Computed values

Crystal & Case & Theory & Remark & Relative energy ΔE at -2 V/nm (reference: AbC AcB stacking) [meV per unit cell] & Relative energy ΔE at -1 V/nm (reference: AbC AcB stacking) [meV per unit cell] & Relative energy ΔE at -0.4 V/nm (reference: AbC AcB stacking) [meV per unit cell] & Relative energy ΔE at 0 V/nm (reference: AbC AcB stacking) [meV per unit cell] & Relative energy ΔE at 0.4 V/nm (reference: AbC AcB stacking) [meV per unit cell] & Relative energy ΔE at 1 V/nm (reference: AbC AcB stacking) [meV per unit cell] \\
\hline
antiparallel bilayer PtSe2 halfway between the AbC AcB and AbC BaC stackings & registry given bottom first, anions in caps, applied E_z = D/ε0 with z pointing up, frozen ions & r²SCAN+rVV10 & not checked against measurements & 23.95 & 24.54 & 24.87 & 25.08 & 25.29 & 25.59 \\